First-principles data

Np2Se5 [P42/nmc] | r2SCAN meta-GGA | PDOS(EF) of neptunium 6d orbitals per eV per atom of Np 0.11 | PDOS(EF) of neptunium 5f orbitals per eV per atom of Np 1.42 | PDOS(EF) of selenium 4p orbitals per eV per atom of Se 0.30
Tl3ZnBr5 [I4/mcm] | r²SCAN+rVV10 | Vzz(Zn) -1.06 ×10²¹ V/m² | Zn-site field-gradient asymmetry parameter 0.00 | unsigned quadrupole coupling constant (QCC) of Zn 3.14 MHz | maximum zinc nuclear quadrupole resonance (NQR) frequency 0.941 MHz
Ti2NiPdSn2 [Pm] | r²SCAN + spin-orbit coupling | spin splitting ΔEVB 0.00 meV | spin splitting ΔCB 0.00 meV | spin-splitting coefficient α for conduction electrons 0.09 eV Å
Sn3Zn4Ca [P4/mmm] | r2SCAN meta-GGA | PDOS(EF) of calcium 3d orbitals per eV per atom of Ca 0.20 | PDOS(EF) of zinc 3d orbitals per eV per atom of Zn 0.011 | PDOS(EF) of tin 5s orbitals per eV per atom of Sn 0.036 | PDOS(EF) of tin 5p orbitals per eV per atom of Sn 0.45
KPtF6 [R-3] | r2SCAN meta-GGA | PDOS(EF) of platinum 5d orbitals per eV per atom of Pt 2.74 | PDOS(EF) of fluorine 2p orbitals per eV per atom of F 0.54
PdRuLa3 [P-1] | r2SCAN meta-GGA | G-modulus 15.8 GPa | E-modulus 42.3 GPa | Poisson ratio 0.34 | mass per unit volume 7.25 g/cc | bulk modulus 40.8 GPa | A^U 1.1
BaAuSn2As [Cmcm] | r²SCAN+rVV10 | CIE 1976 lightness 77 | color coordinate a* 2 | yellowness (b*) -1 | C* value in CIELAB color space 2
RuLa5Si2 [Pbam] | r2SCAN meta-GGA | optical absorption per unit volume of a small spherical particle in water between 400 and 700 nm 14 μm²/μm³ | optical absorption per unit volume of a small spherical particle in water between 700 and 1350 nm 5.2 μm²/μm³
B2 MgLu [Pm-3m] | r2SCAN meta-GGA | electron occupation of the 5d subshell per lutetium atom 2.5 | mean energy of the filled lutetium 5d states measured from the Fermi level -1.29 eV | electron occupation of the 4f subshell per lutetium atom 14 | mean energy of the filled lutetium 4f states measured from the Fermi level -5.36 eV
La3Ir3Si7 [Amm2] | r2SCAN meta-GGA | CIE 1976 lightness 76 | color coordinate a* 2 | yellowness (b*) 5 | C* value in CIELAB color space 6
WAlB [Cmcm] | r2SCAN meta-GGA | ε2^inter(3 eV) 18 | ε2^inter(5 eV) 18
Ga12ZrSc3 [P4/mmm] | r2SCAN meta-GGA | bare conduction-electron plasma energy Ep 6.22 eV | minimum unscreened ħω_p over polarizations 6.09 eV | lowest bulk plasmon energy 14.74 eV | negative of the ratio of the real to the imaginary part of the permittivity at 633 nm 0.15 | solar energy absorption of an opaque layer 32 % | visible light transmittance of a 10 nm film 12 %